Simulation summary

According to DD-r2SCAN, a vacancy of Te in ZnTe (F-43m) (net spin 1 μB at charge +1 and 0 μB at charge 0) (remark: one charge is never the lowest (negative U); such values missed their lab check) has a relaxation energy in charge state 0, from the equilibrium geometry of charge state +1 of 1.36 eV.

According to HSE06 hybrid DFT, In on Si's site next to Se on Si's site in diamond cubic Si (Fd-3m) (charge 0, spin 1/2, about C3v symmetry, nucleus: In with 3 Si at 2.51 Å and 1 Se at 2.74 Å, part of the defect, 4.12 Å from the atom with the most spin) (remark: probably depends on the cell's size) has a net spin within the atom's Voronoi cell of 0.018 electrons, a s-orbital spin population in the atom's PAW sphere of 0.001 electrons and an integrated p spin density inside the atomic PAW sphere of 0.012 electrons.

At the one-shot HSE06 on r2SCAN+rVV10 orbitals and geometries level, a vacuum-separated ZrO2 (010) slab containing 6 cation planes and constructed from the nonpolar orthorhombic structure (space group Pbcn) (indices based on a 5.0 × 5.6 × 5.2 Å unit cell, bare surfaces) (remark: this method missed its lab check; the Pbcn crystal isn't quite a minimum; it may have no barrier to the lower form; only metastable; the k-mesh can miss a band edge) shows a mean bulk-based ionization potential (IP) of the top and bottom surfaces of 5.91 eV.

At the PBE0-D3(BJ)/SMD//B3LYP-D4 with 12 explicit outer waters level, the aqueous equilibrium [Fe(C4H4O6)(H2O)3] + 2 H2O ⇌ [Fe(C4H4O6)(OH)(H2O)4]⁻ + H⁺ (ligand, in any protonation state: L-tartrate) (remark: the same calculation in ωB97M-V/SMD missed its lab check; the method's mean absolute error on like measurements is 2.2 log units) shows an ionisation constant pKa at 25 °C of 10.2.

At the RPBE level, Si solute at the Σ = 27 (115)[1-10] symmetrical tilt boundary in face-centred cubic Cu (areal solute density 1.0 atoms/nm²) (remark: the same calculation in r2SCAN missed its lab check; may depend on the cell's size) shows a ΔE_seg of the lowest-energy segregation site vs. the most stable bulk Cu site (negative = favourable) of -0.11 eV.

According to PBEsol on r2SCAN geometries, an extra Bi atom in amorphous Ru80P20 (relaxed from the largest voids, mean over sites) (remark: not checked against measurements; a learned potential made the glass; other atoms move most in some hops) has a saddle-point energy of the lowest-barrier hop relative to bulk Bi of 4.37 eV.

At the ωB97M-V//ωB97X-D3(BJ) level, the gas-phase reaction of TaBr5 with (CH3)3CNH2 to form Ta((CH3)3CNH)Br4 by proton transfer and HBr elimination (remark: this method missed its lab check on transition metals' reaction enthalpies) shows a 298 K reaction enthalpy of 4.3 kJ mol⁻¹, a Gibbs free energy change for the reaction at 100 °C and 1 bar of 10.7 kJ mol⁻¹, a Gibbs free energy change for the reaction at 200 °C and 1 bar of 12.8 kJ mol⁻¹, a Gibbs free energy change for the reaction at 300 °C and 1 bar of 14.9 kJ mol⁻¹ and a Gibbs free energy change for the reaction at 400 °C and 1 bar of 16.9 kJ mol⁻¹.

According to binary-encounter-Bethe (BEB) theory on G0W0 levels//ωB97X-D3(BJ), gaseous Mg(SH)2 (name: bis(sulfanyl)magnesium) (remark: not checked against measurements) has a total electron ionization cross section at 10 eV of 0.0887 Å², a total electron ionization cross section at 12 eV of 1.24 Å², a total electron ionization cross section at 15 eV of 3.36 Å², a total electron ionization cross section at 20 eV of 6.40 Å², a total electron ionization cross section at 30 eV of 9.88 Å² and a total electron ionization cross section at 50 eV of 11.8 Å².

At the RPBE on rescaled r2SCAN geometries level, an unsupported (10-11) film with a thickness of 0.43 nm, made of hexagonal TaSi2 (tantalum disilicide) (P6_222) (11-layer slab, Si-terminated on both sides, outermost Si–Si interlayer spacing 0.67 Å before relaxation) (remark: this method missed its lab check on elements' work functions) shows a work function of 4.82 eV.

According to LAK on r2SCAN geometries, Si3Ge (space group P-4m2) in which Ga replaces 0.521% of the Si atoms (1.9×10²⁰ cm⁻³) (ordered alloy host, neutral dopants in a periodic supercell, site with 2 Si and 2 Ge neighbors, lattice fixed at undoped r2SCAN values, C2v site, without spin-orbit coupling) (remark: not checked against measurements; another form is close in energy, and other methods may prefer it) has a ratio of doped to pristine band group velocity at the Fermi level, with supercell folding corrected for of 0.97, an unfolded spectral weight at the Fermi level of 75 %, a proportion of the band's wavefunction weight on Ga sites at E = EF of 3.6 % and a replaced-atom character of the undoped band at the Fermi surface of 0.3 %.

At the HSE06 hybrid DFT level, an adatom of Pd on free-standing monolayer 1T-SnSe2 shows a thermodynamically stable charge state with the Fermi level at mid-gap of 0.00 e, a highest thermodynamically stable charge state of 1 e and a stable charge state, min. of 0.00 e.

According to r2SCAN on r2SCAN+rVV10 geometries, a surface Ga atom (bonded to 3 N, and to C of the adsorbate; 0.1 Å above the adsorbate-free surface's top heavy atom) beside intact adsorbed CO on bare (10-10) face of GaN (θ = 1.01 nm⁻²) has a Ga Bader charge (ground state) of 1.29 e and a net Bader charge of the core-ionized gallium atom, core-hole charge included of 1.52 e.

At the rev-vdW-DF2//r2SCAN+rVV10 level, the reaction O-Si(OMe)3* + H2O → O-Si(OH)(OMe)2* + MeOH (co-reactant's ligand exchange; following O-H* + Si(OMe)4 → O-Si(OMe)3* + MeOH; the grafted Si is bonded to one O of the surface) on amorphous SiO2 with a surface OH concentration of 4.1 per nm² (surface cell area 1.45 nm²) (remark: not checked against measurements; one patch of a glass that a learned potential made) shows a reactant adsorption energy (negative if bound) of -0.44 eV, a reaction energy from separated reactants to separated products of 0.25 eV, an E_rxn at the most stable site found (separated products vs. separated reactants) of 0.00 eV, a pre-desorption reaction energy, from separated reactants to adsorbed products of -0.06 eV and an E_des (product) of 0.31 eV.

At the r2SCAN meta-GGA level, an O atom (bonded to 2 In and 2 Zn; 3.67 Å from the defect) at interstitial H (charge -1; as H on metal; nearest metals Zn at 1.6 Å, Zn at 1.7 Å, Zn at 2.7 Å, In at 2.9 Å and Zn at 3.2 Å) in amorphous indium-zinc oxide (1:3 In:Zn) (remark: not checked against measurements; a learned potential made the glass; usually not the lowest form at this charge; includes a lasting rearrangement of the glass; without the cell's charged background, about 0.2 eV higher per unit of positive charge; with the core hole its sign may differ) shows an initial-state chemical shift of the O 1s binding energy from its mean in the defect-free film of -0.60 eV and an initial-state ΔBE(O 1s) vs. the same atom without the defect of 0.02 eV.

According to PBEsol ΔSCF on HSE06 geometries, an In atom (bonded to 2 O at 2.15 to 2.21 Å and 2 As at 2.58 to 2.61 Å; 3.1 Å from the defect's centre; 0.6 Å into the In0.5Ga0.5As from the interface) at an O vacancy (charge +2; at the interface) in a stack of cation-terminated In0.5Ga0.5As(001)/Al2O3 heterostructure (remark: atoms' shifts narrowly missed their lab check; one small model of the interface; the alloy is an ordered stand-in) has an In 3d core-level shift relative to the mean binding energy inside defect-free In0.5Ga0.5As of 0.81 eV, an initial-state part of ΔEB(In 3d) w.r.t. the mean EB of interior sites in In0.5Ga0.5As with the defect absent of 0.49 eV and a screening contribution to the In 3d core-level shift, referenced to the average inside the In0.5Ga0.5As without the defect of 0.32 eV.

At the r2SCAN+rVV10//rev-vdW-DF2 level, (CH3)3CNH2(ads) → CH3C(CH2)(CH3)NH2(ads) + H(ads) on MeCp-covered Rh(111) (1.9 MeCp/nm²) (1.57 nm² surface supercell) (remark: the same calculation in rev-vdW-DF2 missed its lab check on clean surfaces' barriers; the slab's lower magnetic state isn't used; the clean surface's cell may differ in width) shows an ETS(covered) − ETS(clean), both relative to the gas phase of 0.41 eV.